Computed values

A nearest-neighbor B_Ga–As_Ga pair in zinc-blende gallium(III) arsenide (space group No. 216) (charge +1, spin 1/2, about Cs symmetry, nucleus: As with 1 As at 2.49 Å and 3 Ga at 2.49 Å, 4.15 Å from the atom with the most spin, mean of 2 alike) was studied in DD-PBE0 on HSE06 geometries (remark: the isotropic part lacks core polarization), where its A_iso(⁷⁵As) equals 31.5 MHz and its ⁷⁵As anisotropic hyperfine constant b (A∥ = a + 2b) equals 26.4 MHz.